{"compound": "Nb2Pt3", "space_group": "Immm", "method": "HSE06 hybrid DFT", "bulk modulus [GPa]": 259}
{"compound": "tetragonal TaAsO5", "space_group": "#129", "method": "MACE-MPA-0 (machine-learned potential)", "bulk modulus [GPa]": 110}
{"compound": "rhombohedral Bi2Sr3S4Te2", "space_group": "#166", "method": "HSE06+D3(BJ)", "bulk modulus [GPa]": 49}
{"compound": "cubic YLa3O", "space_group": "#221", "method": "DFT (PBEsol)", "bulk modulus [GPa]": 58}